Calculated properties

NbPF [Cmmm, No. 65] | MACE-MPA-0 (machine-learned potential) (remark: doubtful: it relaxed to a cell whose proportions differ from the given one's by over 8%) | volume: 16.6 Å³/atom
Mn2P2O7 [P2_1/c, No. 14], +0.8% biaxial strain in the (001) plane | HSE06 (remark: not the ground state) | calculated band gap: 4.59 eV
ZrTiN2 [P-6m2, No. 187] | LAK | density of states within about 0.2 eV of the Fermi level: 0.497 states/eV per atom | mean Fermi velocity: 3.021 10⁵ m/s | spin polarisation near the Fermi level: 27.58 % | largest spin moment on one atom: 0.538 μB
spinel Sc2MnSe4 | LDA (remark: doubtful: it includes the strain energy of another functional's geometry) | energy of formation: -1.33 eV/atom